[r²SCAN] ordered Ba₀.₈Ca₀.₂ZrO₃ in Cmmm, No. 65: splitting of the top two valence bands = 0.00 eV
[r²SCAN] ordered Ba₀.₂₅Sr₀.₇₅O in Pm3̄m, No. 221: splitting of the top two valence bands = 0.00 eV